Crystal  Space group  experiment  Method  Result
orthorhombic PdSe2  Pbca  band gap = 0.4 eV (thermal gap)  r²SCAN  computed Eg 0.4 eV
ZrVSi  P4/nmm  -  r²SCAN  K0 155 GPa
BaCu2GeS4  P3121  -  r²SCAN  conduction-band density of states effective mass 0.29 m_e; hole DOS mass 1.52 m_e; minimum energy separation to the next conduction band for states near the CBM 0.51 eV; minimum directional electron effective mass 0.30 m_e; m*e along the heaviest axis 0.31 m_e; splitting between the spin-up and spin-down conduction band minima 0.00 eV
Nb2BeGe  Amm2  -  r²SCAN  volume per atom 15 Å³ per atom
SrSb2O4(100)  C2/m  -  HSE06, as a correction to r²SCAN+rVV10  IP (HSE06, most stable facet) 5.72 eV; HSE06 electron affinity 1.78 eV
Rb2GeSe3(11-1)  C2/m  -  the study of adsorption in HSE06 (starting from r²SCAN+rVV10's structures)  H adsorption energy (HSE06) 1.03 eV
BiAl(BO3)2  R-3  -  r²SCAN+rVV10  K0 176 GPa
ordered Cd0.8Zn0.2Se  I-4  -  r²SCAN  volume per atom 27 Å³ per atom